Calculated properties

1. H interstitial in low-density amorphous InGaZnO4 (5.24 g/cm³), 168-atom sample no. 3: HSE06 + transition-state theory with r²SCAN prefactors (remark: a learned potential made the glass; the activation energy is too high, to judge by measurements) activation energy of diffusion for the defect in the +1 charge state, 100–400 °C 1.16 eV, lg(D0 / cm² s⁻¹), charge state +1, Arrhenius fit over 100–400 °C -2.6
2. O-vacancy defect in amorphous Ga2O3, 180-atom sample no. 5: DD-PBE0 + transition-state theory with r²SCAN prefactors (remark: a learned potential made the glass; not checked against measurements) activation energy of diffusion for the defect in the +2 charge state, 100–400 °C 2.17 eV, lg(D0 / cm² s⁻¹), charge state +2, Arrhenius fit over 100–400 °C -0.3
3. missing oxygen atom in amorphous In-Ga-Zn oxide with In, Ga and Zn in the atomic ratio 2:1:3, 162-atom sample no. 4: HSE06 + transition-state theory with r²SCAN prefactors (remark: a learned potential made the glass; not checked against measurements; corrected for the glass's own relaxation) activation energy of diffusion for the defect in the +2 charge state, 100–400 °C 1.60 eV, lg(D0 / cm² s⁻¹), charge state +2, Arrhenius fit over 100–400 °C -0.8
4. hydrogen interstitial (H_i) in a-In-Ga-Zn-O with In:Ga:Zn = 5:1:3, 168-atom sample no. 1: HSE06 (relaxed in HSE06) + transition-state theory with r²SCAN prefactors (remark: a learned potential made the glass; the activation energy is too high, to judge by measurements) activation energy of diffusion for the defect in the +1 charge state, 100–400 °C 1.15 eV, lg(D0 / cm² s⁻¹), charge state +1, Arrhenius fit over 100–400 °C -1.5
5. hydrogen interstitial (H_i) in a-In-Ga-Zn-O with In:Ga:Zn = 1:1:4, 156-atom sample no. 5: DD-PBE0 + transition-state theory with r²SCAN prefactors (remark: a learned potential made the glass; the activation energy is too high, to judge by measurements) activation energy of diffusion for the defect in the +1 charge state, 100–400 °C 1.39 eV, lg(D0 / cm² s⁻¹), charge state +1, Arrhenius fit over 100–400 °C -0.3
6. missing oxygen atom in amorphous In-Ga-Zn oxide with In, Ga and Zn in the atomic ratio 1:2:1, mean over samples: HISS + transition-state theory with r²SCAN prefactors (remark: a learned potential made the glass; not checked against measurements) activation energy of diffusion for the defect in the +2 charge state, 100–400 °C 1.67 eV
7. hydrogen interstitial (H_i) in a-In-Ga-Zn-O with In:Ga:Zn = 2:1:1, 171-atom sample no. 4: DD-PBE0 + transition-state theory with r²SCAN prefactors (remark: a learned potential made the glass; the activation energy is too high, to judge by measurements) activation energy of diffusion for the defect in the +1 charge state, 100–400 °C 0.98 eV, lg(D0 / cm² s⁻¹), charge state +1, Arrhenius fit over 100–400 °C -3.0
8. an O vacancy in amorphous Ga-Zn oxide (Ga:Zn = 1:1), mean over samples: HSE06 (relaxed in HSE06) + transition-state theory with r²SCAN prefactors (remark: a learned potential made the glass; not checked against measurements) activation energy of diffusion for the defect in the +2 charge state, 100–400 °C 1.78 eV